## bare Si(100), with buckled dimers (p(2×2)), C atom (bonded to H and 2 C, and to Si of the surface; one of 2 alike) of intact adsorbed thiophene, coverage 0.85 per nm²
HSE06 ΔSCF on r2SCAN+rVV10 geometries results
remark: its lab check passed, but had no case like this
core-level C 1s binding energy (from the vacuum level of the adsorbate-free surface, calibrated to one measured line): 289.25 eV